{"compound": "Ba3LaO4", "space_group": "C2/m", "method": "vdW-DF-cx", "remark": "doubtful: it includes the strain energy of another functional's geometry", "formation energy per atom [eV atom⁻¹]": -2.93}
{"compound": "CoGe4Pt2", "space_group": "C2/m", "method": "rev-vdW-DF2", "remark": "doubtful: it includes the strain energy of another functional's geometry", "formation energy per atom [eV atom⁻¹]": -0.35}
{"compound": "Au4InSn2", "space_group": "Pbam", "method": "LDA", "remark": "doubtful: it includes the strain energy of another functional's geometry", "formation energy per atom [eV atom⁻¹]": -0.10}
{"compound": "ordered ZrSe0.5Te1.5", "space_group": "P-3m1", "method": "HSE06+D3(BJ)", "remark": "doubtful: it includes the strain energy of another functional's geometry", "formation energy per atom [eV atom⁻¹]": -1.14}
{"compound": "AlKSTe", "space_group": "I212121", "method": "r²SCAN", "formation energy per atom [eV atom⁻¹]": -1.17}
{"compound": "SiTi2", "space_group": "I4/mcm", "method": "HSE06", "remark": "doubtful: it includes the strain energy of another functional's geometry", "formation energy per atom [eV atom⁻¹]": -0.75}
{"compound": "AlIn2PdPt2Zr3", "space_group": "Amm2", "method": "MS-B86bl", "formation energy per atom [eV atom⁻¹]": -0.92}
{"compound": "La5RuTe4", "space_group": "I4/m", "method": "PET-OMAD-S (machine-learned potential)", "formation energy per atom [eV atom⁻¹]": -1.24}
{"compound": "Mo3Ru2Ni", "space_group": "P-6m2", "method": "LDA", "remark": "doubtful: it includes the strain energy of another functional's geometry", "formation energy per atom [eV atom⁻¹]": 0.10}
{"compound": "Ga2Se5", "space_group": "C2/m", "method": "r²SCAN+D4", "remark": "doubtful: it includes the strain energy of another functional's geometry", "formation energy per atom [eV atom⁻¹]": -0.46}
{"compound": "HfP2Sc", "space_group": "R-3m", "method": "r²SCAN+SOC", "remark": "doubtful: it includes the strain energy of another functional's geometry", "formation energy per atom [eV atom⁻¹]": -1.58}
{"compound": "Nb3S8V", "space_group": "Imm2", "method": "HSE06+D3(BJ)", "remark": "doubtful: it includes the strain energy of another functional's geometry", "formation energy per atom [eV atom⁻¹]": -1.24}
{"compound": "BaGeP2", "space_group": "I-42d", "method": "r²SCAN", "formation energy per atom [eV atom⁻¹]": -0.71}
{"compound": "K2O4PtRb", "space_group": "I-4m2", "method": "BEEF-vdW", "remark": "doubtful: it includes the strain energy of another functional's geometry", "formation energy per atom [eV atom⁻¹]": -1.08}
{"compound": "CaIn8LaY2", "space_group": "R3m", "method": "PBEsol", "formation energy per atom [eV atom⁻¹]": -0.43}
{"compound": "NiPdCu4Zn6", "space_group": "I4/mmm", "method": "r²SCAN", "formation energy per atom [eV atom⁻¹]": -0.19}
{"compound": "Cd8SeTe7", "space_group": "R3m", "method": "WC", "remark": "doubtful: it includes the strain energy of another functional's geometry", "formation energy per atom [eV atom⁻¹]": -0.35}
{"compound": "GeHgRb2Se4", "space_group": "I-4", "method": "LDA", "remark": "doubtful: it includes the strain energy of another functional's geometry", "formation energy per atom [eV atom⁻¹]": -0.66}
{"compound": "AsGaIn5PSb4", "space_group": "Cm", "method": "AM05", "remark": "doubtful: it includes the strain energy of another functional's geometry", "formation energy per atom [eV atom⁻¹]": -0.12}
{"compound": "Ca2NiPdSr6", "space_group": "Amm2", "method": "LDA", "formation energy per atom [eV atom⁻¹]": -0.12}
{"compound": "Zr3VN4", "space_group": "Pm-3m", "method": "LDA", "remark": "not the ground state; doubtful: it includes the strain energy of another functional's geometry", "formation energy per atom [eV atom⁻¹]": -2.10}
{"compound": "Ni5O8", "space_group": "C2/m", "method": "vdW-DF2", "remark": "not the ground state; doubtful: it includes the strain energy of another functional's geometry", "formation energy per atom [eV atom⁻¹]": -0.96}
{"compound": "In7Mg2", "space_group": "P-31m", "method": "r²SCAN+SOC", "formation energy per atom [eV atom⁻¹]": -0.05}
{"compound": "ordered Hf1.5Zr1.5GaO", "space_group": "Cm", "method": "PBEsol", "formation energy per atom [eV atom⁻¹]": -1.40}